Calculated properties

Compound, Symmetry, System, lab value, Method, Remark, Result
monoclinic ordered SnS1.6Se0.4, No. 12, "2D form, 1 monolayer", -, LDA, doubtful: it includes the strain energy of another functional's geometry, formation energy from the elements -0.4 eV/atom
SiC, P3m1, -, SiC (phase not stated): band gap = 3.0 eV (298 K), r2SCAN50, -, calculated largest energy gap near the Fermi level 5.126 eV; calculated E_LUMO − E_HOMO 5.126 eV
monoclinic Zr5NbC6, No. 12, -, -, r2SCAN+SOC, -, N(E) within ~0.4 eV of E_F 0.183 states/eV per atom
(111)-oriented cubic VCr surface, No. 227, film 13.3 angstroms in thickness, -, HSE06, -, calculated energy gap 0.0 eV
Zn2SSe, Pmm2, "Te substituting for S (site 1 of 3), 1 in 6", -, HSE12s, -, calculated largest energy gap near the Fermi level 2.731 eV; calculated E_LUMO − E_HOMO 2.731 eV
Mo2P3As, Cm, "(010) surface, 6.3 Å film", -, PBEsol, -, N(E) within ~0.2 eV of E_F 0.800 states/eV per atom
tetragonal Hf4InSn, No. 124, -, -, HSEsol, -, N(E) within ~0.4 eV of E_F 0.541 states/eV per atom
(100)-oriented tetragonal CoAlGe surface, No. 129, film 11.7 angstroms in thickness, -, optB86b-vdW, -, calculated energy gap 0.0 eV
tetragonal Sr2Pt3Ga4Sn, No. 115, "neutral Pt vacancy (VPt) (5-fold site), supercell of 30 atoms", -, optB88-vdW, -, N(E) within ~0.4 eV of E_F 0.461 states/eV per atom
rhombohedral Ti2Pd2Sn, No. 166, -, -, r2SCAN, -, volume 17 Å³/atom
(100)-oriented tetragonal ordered Ta0.875Nb0.125 surface, No. 139, film 7.0 angstroms in thickness, -, vdW-DF2, -, calculated energy gap 0.0 eV
monoclinic LaPdBi2, No. 12, -, -, HSE06, -, N(E) within ~0.4 eV of E_F 0.442 states/eV per atom